Calculated properties

At the PBE0-D3(BJ) level, the gas-phase reaction [GaCl2Br]2 → 2 GaCl2Br shows a dissociation enthalpy at 298 K of 93.9 kJ mol⁻¹ and a ΔS(298 K, 1 bar) for the reaction of 182 J/(mol K).
According to r2SCAN+rVV10//PBE0-D3(BJ), the gas-phase reaction Al2I6 → 2 AlI3 (remark: not checked against measurements) has an enthalpy of dissociation at 298 K of 103.4 kJ mol⁻¹.
At the ωB97M-V//PBE0-D3(BJ) level, the gas-phase reaction [InEt3]2 → 2 InEt3 (remark: the dimer is a loose pair) shows a dissociation enthalpy at 298 K of 50.0 kJ mol⁻¹, a ΔG<sub>r</sub> at 298 K and 1 bar of -15 kJ mol⁻¹, a ΔG<sub>r</sub> at 500 K and 1 bar of -59 kJ mol⁻¹ and a ΔG<sub>r</sub> at 700 K and 1 bar of -101 kJ mol⁻¹.
At the PBE0-D3(BJ) level, the gas-phase reaction [AlMe2Et]2 → 2 AlMe2Et shows a dissociation enthalpy at 298 K of 100.1 kJ mol⁻¹ and a ΔS(298 K, 1 bar) for the reaction of 251 J/(mol K).
According to ωB97M-V//PBE0-D3(BJ), the gas-phase reaction B2H6 → 2 BH3 (remark: not checked against measurements) has a dissociation enthalpy at 298 K of 165.6 kJ mol⁻¹, a ΔG<sub>r</sub> at 298 K and 1 bar of 123 kJ mol⁻¹, a ΔG<sub>r</sub> at 500 K and 1 bar of 93 kJ mol⁻¹ and a ΔG<sub>r</sub> at 700 K and 1 bar of 63 kJ mol⁻¹.
At the r2SCAN-D4//PBE0-D3(BJ) level, the gas-phase reaction [HfF4]2 → 2 HfF4 (remark: not checked against measurements) shows a dissociation enthalpy at 298 K of 97.3 kJ mol⁻¹.
At the r2SCAN-D4//PBE0-D3(BJ) level, the gas-phase reaction [YPh3]2 → 2 YPh3 (remark: not checked against measurements) shows a dissociation enthalpy at 298 K of 285.6 kJ mol⁻¹.
At the ωB97M(2)//PBE0-D3(BJ) level, the gas-phase reaction [ZnH(OEt)]2 → 2 ZnH(OEt) (remark: not checked against measurements) shows a dissociation enthalpy at 298 K of 169.4 kJ mol⁻¹.
At the ωB97M-V//PBE0-D3(BJ) level, the gas-phase reaction [MoOCl4]2 → 2 MoOCl4 (remark: not checked against measurements) shows a dissociation enthalpy at 298 K of 39.4 kJ mol⁻¹, a ΔG<sub>r</sub> at 298 K and 1 bar of -13 kJ mol⁻¹, a ΔG<sub>r</sub> at 500 K and 1 bar of -52 kJ mol⁻¹ and a ΔG<sub>r</sub> at 700 K and 1 bar of -90 kJ mol⁻¹.
According to ωB97M(2)//PBE0-D3(BJ), the gas-phase reaction [Mg(OSiMe3)2]2 → 2 Mg(OSiMe3)2 (remark: not checked against measurements) has a dissociation enthalpy at 298 K of 271.3 kJ mol⁻¹.
According to CCSD(T)//PBE0-D3(BJ), the gas-phase reaction Cu3Cl3 → 3 CuCl (remark: not checked against measurements) has an enthalpy of dissociation at 298 K of 578.5 kJ mol⁻¹.
At the ωB97M-V//PBE0-D3(BJ) level, the gas-phase reaction [Hf(NH2)4]2 → 2 Hf(NH2)4 (remark: not checked against measurements) shows a dissociation enthalpy at 298 K of 163.8 kJ mol⁻¹, a ΔG<sub>r</sub> at 298 K and 1 bar of 97 kJ mol⁻¹, a ΔG<sub>r</sub> at 500 K and 1 bar of 50 kJ mol⁻¹ and a ΔG<sub>r</sub> at 700 K and 1 bar of 4 kJ mol⁻¹.
According to PBE0-D3(BJ), the gas-phase reaction [Ga(OEt)3]2 → 2 Ga(OEt)3 (remark: not checked against measurements) has a dissociation enthalpy at 298 K of 203.5 kJ mol⁻¹ and a ΔS(298 K, 1 bar) for the reaction of 199 J/(mol K).
At the ωB97M-V//PBE0-D3(BJ) level, the gas-phase reaction [In(vinyl)Cl2]2 → 2 In(vinyl)Cl2 (remark: not checked against measurements) shows a dissociation enthalpy at 298 K of 125.2 kJ mol⁻¹, a ΔG<sub>r</sub> at 298 K and 1 bar of 72 kJ mol⁻¹, a ΔG<sub>r</sub> at 500 K and 1 bar of 34 kJ mol⁻¹ and a ΔG<sub>r</sub> at 700 K and 1 bar of -5 kJ mol⁻¹.
At the ωB97M(2)//PBE0-D3(BJ) level, the gas-phase reaction [TaCl5]2 → 2 TaCl5 (remark: not checked against measurements) shows a dissociation enthalpy at 298 K of 74.7 kJ mol⁻¹.
According to ωB97M(2)//PBE0-D3(BJ), the gas-phase reaction [AlCl2(SH)]2 → 2 AlCl2(SH) (remark: not checked against measurements) has a dissociation enthalpy at 298 K of 165.8 kJ mol⁻¹.
According to r2SCAN-D4//PBE0-D3(BJ), the gas-phase reaction [TiH4]2 → 2 TiH4 (remark: not checked against measurements) has a dissociation enthalpy at 298 K of 192.9 kJ mol⁻¹.
At the r2SCAN-D4//PBE0-D3(BJ) level, the gas-phase reaction [InI]2 → 2 InI shows a dissociation enthalpy at 298 K of 82.3 kJ mol⁻¹.
At the CCSD(T)//PBE0-D3(BJ) level, the gas-phase reaction [ZnMeI]2 → 2 ZnMeI (remark: not checked against measurements) shows a dissociation enthalpy at 298 K of 51.4 kJ mol⁻¹.
According to CCSD(T)//PBE0-D3(BJ), the gas-phase reaction [GaH2Me]2 → 2 GaH2Me (remark: not checked against measurements) has a dissociation enthalpy at 298 K of 105.4 kJ mol⁻¹.
According to PBE0-D3(BJ), the gas-phase reaction [Mg(OiPr)2]2 → 2 Mg(OiPr)2 (remark: not checked against measurements) has a dissociation enthalpy at 298 K of 296.4 kJ mol⁻¹ and a ΔS(298 K, 1 bar) for the reaction of 220 J/(mol K).
According to PBE0-D3(BJ), the gas-phase reaction Ta3F15 → 3 TaF5 (remark: not checked against measurements) has an enthalpy of dissociation at 298 K of 181.3 kJ mol⁻¹ and a reaction entropy change, ΔS<sub>r</sub>, at 298 K and 1 bar of 343 J/(mol K).
According to CCSD(T)//PBE0-D3(BJ), the gas-phase reaction [HfMe4]2 → 2 HfMe4 (remark: not checked against measurements) has a dissociation enthalpy at 298 K of 51.2 kJ mol⁻¹.
At the ωB97M-V//PBE0-D3(BJ) level, the gas-phase reaction [Ga(NH2)3]2 → 2 Ga(NH2)3 (remark: not checked against measurements) shows a dissociation enthalpy at 298 K of 156.4 kJ mol⁻¹, a ΔG<sub>r</sub> at 298 K and 1 bar of 106 kJ mol⁻¹, a ΔG<sub>r</sub> at 500 K and 1 bar of 69 kJ mol⁻¹ and a ΔG<sub>r</sub> at 700 K and 1 bar of 31 kJ mol⁻¹.